Simulation summary

formula; symmetry; method; mean electron effective mass [electron masses]
Al3InP2As2; Fmm2, #42; PBE+D4; 0.32